DFT results

Q: What does r2SCAN give for CuCo2Zr in P4/mmm, no. 123?
A: The interband ε2 at 3 eV is 29 and the interband ε2 at 5 eV is 8.9.

Q: What does r2SCAN give for Ga3AgCu4La2 in P-4m2, no. 115?
A: The interband ε2 at 0.5 eV is 104, the interband ε2 at 0.75 eV is 52, the interband ε2 at 1 eV is 35, the interband ε2 at 1.25 eV is 26, the interband ε2 at 1.5 eV is 19 and the interband ε2 at 2 eV is 13.

Task: estimate the r2SCAN result for Ni2Ti5Ge in I4/mcm, no. 140.
Answer: interband ε2 at 3 eV 18 and interband ε2 at 5 eV 9.3

Task: estimate the r2SCAN result for AuIrTi in C2/m, no. 12.
Answer: interband ε2 at 3 eV 21 and interband ε2 at 5 eV 12

Task: estimate the r2SCAN result for AlFe3Ta2 in P63/mmc, no. 194.
Answer: interband ε2 at 3 eV 17 and interband ε2 at 5 eV 8.9

Task: estimate the r2SCAN result for Y4Mg3Fe in P4/mmm.
Answer: interband ε2 at 3 eV 10 and interband ε2 at 5 eV 5.4

Task: estimate the r2SCAN result for V6SiC3 in P21/m, no. 11.
Answer: interband ε2 at 0.5 eV 77, interband ε2 at 0.75 eV 53, interband ε2 at 1 eV 39, interband ε2 at 1.25 eV 34, interband ε2 at 1.5 eV 30 and interband ε2 at 2 eV 23

Q: What does r2SCAN give for Cu4Ho3Si4 in Immm, no. 71?
A: The interband ε2 at 0.5 eV is 37, the interband ε2 at 0.75 eV is 19, the interband ε2 at 1 eV is 16, the interband ε2 at 1.25 eV is 15, the interband ε2 at 1.5 eV is 17 and the interband ε2 at 2 eV is 19.

Q: What does r2SCAN give for Au3IrY4 in P4/mmm, no. 123?
A: The interband ε2 at 0.5 eV is 72, the interband ε2 at 0.75 eV is 31, the interband ε2 at 1 eV is 17, the interband ε2 at 1.25 eV is 11, the interband ε2 at 1.5 eV is 6.0 and the interband ε2 at 2 eV is 6.5.

Q: What does r2SCAN give for AgPt5Ge in P4/mmm, no. 123?
A: The interband ε2 at 3 eV is 12 and the interband ε2 at 5 eV is 5.9.

Task: estimate the r2SCAN result for Ga5Cu6Sc3 in Immm, no. 71.
Answer: interband ε2 at 0.5 eV 87, interband ε2 at 0.75 eV 51, interband ε2 at 1 eV 40, interband ε2 at 1.25 eV 29, interband ε2 at 1.5 eV 23 and interband ε2 at 2 eV 14

Task: estimate the r2SCAN result for Ti3Zr in Cmcm, no. 63.
Answer: interband ε2 at 0.5 eV 46, interband ε2 at 0.75 eV 56, interband ε2 at 1 eV 47, interband ε2 at 1.25 eV 41, interband ε2 at 1.5 eV 33 and interband ε2 at 2 eV 32

Q: What does r2SCAN give for Rh6Nb2B in Fm-3m, no. 225?
A: The interband ε2 at 0.5 eV is 56, the interband ε2 at 0.75 eV is 52, the interband ε2 at 1 eV is 36, the interband ε2 at 1.25 eV is 25, the interband ε2 at 1.5 eV is 26 and the interband ε2 at 2 eV is 40.

Task: estimate the r2SCAN result for IrNaAs in P4/nmm, no. 129.
Answer: interband ε2 at 3 eV 10 and interband ε2 at 5 eV 5.0

Q: What does r2SCAN give for Fe2CrB4 in Immm, no. 71?
A: The interband ε2 at 0.5 eV is 48, the interband ε2 at 0.75 eV is 42, the interband ε2 at 1 eV is 36, the interband ε2 at 1.25 eV is 27, the interband ε2 at 1.5 eV is 27 and the interband ε2 at 2 eV is 19.

Q: What does r2SCAN give for PtRhGe2 in P21/m, no. 11?
A: The interband ε2 at 3 eV is 15 and the interband ε2 at 5 eV is 12.